DFT results

Compound; Space group; Case; Functional; Calculated band gap [eV]; experiment
In4GaAsP4; Imm2; -; HSE06; 1.21; -
ordered Mg0.5Zn0.5Te; Pmn21, #31; -; HSE06; 2.65; -
SrRhGa; P4/nmm, #129; biaxial ε_∥ = -1.5%, (001) plane; HISS; 0.00; -
beta-Ag2CdI4; I-42m, #121; biaxial ε_∥ = +2.4%, (100) plane; HSE06; 2.90; -
Ti4C2AsSe; P-6m2; -; HSE06; 0.00; -
VB; Pnma, #62; -; LDA; 0.00; VB (Cmcm): band gap = 0 eV (metallic, no gap)
BaWS4; I41/a; -; B3LYP; 2.71; -
Ag2CdGeSeSTe2; Cm, #8; -; rev-vdW-DF2; 0.00; -